Compound  Symmetry  Theory  Remark  Energy of mixing ΔE_mix (reference states: NbMoCr2C2 and NbMoV2C2, both in space group P4mm) [meV per atom]
NbMoVCrC2  P4mm  rVV10  doubtful: it includes the strain energy of another functional's geometry  -24.80